With r²SCAN, we obtain for Sc substituting for La (7-fold site) in La2Ti2SiO9 in C2/m (1 in 4) (remark: doubtful: the result may have an error that comes from the set-up or the analysis) an average nearest-neighbor distance at the 7-coordinate dopant site of 2.374 angstrom.